Calculated properties

* orthorhombic NaO4PtRh (Imma): HSE06 calculated minimum direct energy gap 2.88 eV, calculated fundamental gap including spin–orbit effects 2.90 eV, calculated lowest direct energy gap with spin–orbit effects 2.90 eV
* orthorhombic BaO9Ti4 (Pmmn): GW (G0W0@r2SCAN) calculated minimum direct energy gap 4.90 eV, quasiparticle weight at the valence band maximum 0.73, quasiparticle weight at the conduction band minimum 0.74, calculated fundamental gap including spin–orbit effects 4.67 eV, calculated lowest direct energy gap with spin–orbit effects 4.90 eV; vs lab value: band gap = 3.7 eV
* Zn3(TeO3)2Cl2 (C2/m): HSE06 calculated minimum direct energy gap 4.09 eV, calculated fundamental gap including spin–orbit effects 4.07 eV, calculated lowest direct energy gap with spin–orbit effects 4.08 eV
* Ba4Np3S10 (I4/mmm): HSE06 calculated minimum direct energy gap 2.41 eV
* maricite-type AgMgO4V: GW (G0W0@r2SCAN) calculated minimum direct energy gap 4.20 eV, quasiparticle weight at the valence band maximum 0.74, quasiparticle weight at the conduction band minimum 0.76, calculated fundamental gap including spin–orbit effects 4.02 eV, calculated lowest direct energy gap with spin–orbit effects 4.17 eV
* K3Ti8O17 (Cm): HSE06 calculated minimum direct energy gap 1.31 eV
* hexagonal Cl6NbO4Pr3 (P6_3/m): HSE06 (remark: 4f levels left out) calculated minimum direct energy gap 4.50 eV
* monoclinic BaCO3 (C2/c): HSE06 calculated minimum direct energy gap 6.49 eV, calculated fundamental gap including spin–orbit effects 6.34 eV
* SrYCuS3 (Pnma): r²SCAN calculated minimum direct energy gap 1.53 eV
* SnSbS2Br (P21/m): HSE06 calculated minimum direct energy gap 2.05 eV, calculated fundamental gap including spin–orbit effects 1.65 eV, calculated lowest direct energy gap with spin–orbit effects 2.00 eV
* cubic O4TiV2 (Fd-3m): r2SCAN+U calculated minimum direct energy gap 1.38 eV
* monoclinic Cl3FeTl (C2/m): r2SCAN+U+rVV10 calculated minimum direct energy gap 3.02 eV, calculated fundamental gap including spin–orbit effects 2.99 eV
* monoclinic CsCm2Ti2NbO10 (Cm): HSE06 calculated minimum direct energy gap 3.13 eV, calculated fundamental gap including spin–orbit effects 2.86 eV
* orthorhombic K2PtSe2 (Immm): HSE06 calculated minimum direct energy gap 2.63 eV, calculated fundamental gap including spin–orbit effects 2.00 eV, calculated lowest direct energy gap with spin–orbit effects 2.52 eV
* monoclinic C7H8O2S (P2_1/c): HSE06 calculated minimum direct energy gap 5.20 eV, calculated fundamental gap including spin–orbit effects 5.20 eV
* monoclinic Mg2N4NbSc (P2/m): r²SCAN calculated minimum direct energy gap 0.53 eV